First-principles data

1. bare Mo(110), surface Mo atom (bonded to 10 Mo, and to N of the adsorbate; 0.2 Å above the adsorbate-free surface's top heavy atom; one of 3 alike) beside intact adsorbed HfCp(NMe2)3, coverage 0.89 per nm²: r2SCAN+rVV10 smallest bond length d(Mo–Mo) 2.65 Å, longest Mo–Mo bond length 3.23 Å, r(Mo_surf–N_ads) 2.29 Å